First-principles data

compound & space group & case & functional & remark & electron affinity [eV] \\
\hline
BiSbSeTe$_2$ & Pm, #6 & sheet, 1 ML & HSE06@PBE & doubtful & 4.45 \\
Bi$_2$Sb$_2$S$_3$Te$_2$Se & Cm, #8 & sheet, 1 ML & SCAN & doubtful & 4.36 \\